DFT results

| Crystal | Space group | System | Theory | Refractive index at λ = 589 nm from the Bethe–Salpeter equation | measured |
|---|---|---|---|---|---|
| Mg2Al2S3Te2 | No. 164 | under an applied pressure of 1.5 GPa | HSE06+BSE | 2.766 | - |
| 8H-SiC | - | under an applied pressure of 7.5 GPa | HSE06+BSE | 2.705 | SiC (hexagonal, P63mc) at ambient pressure: refractive index 2.68 (single crystal, at 495.9 nm, 298 K) |
| post-perovskite MgSiO3 | - | - | HSE06+BSE | 1.851 | MgSiO3 (phase not stated): refractive index 1.65 (at 589 nm) |
| KSnFI2 | P21/m | - | HSE06+BSE | 2.740 | - |